First-principles data

| crystal | space group | system | functional | longest Mg–neighbour distance in the first coordination sphere [angstrom] | strain perpendicular to the (001) plane [%] |
|---|---|---|---|---|---|
| MgTi2O4 | Cmcm | +1.5% biaxial strain in the (001) plane | r²SCAN | 2.222 | -1.010 |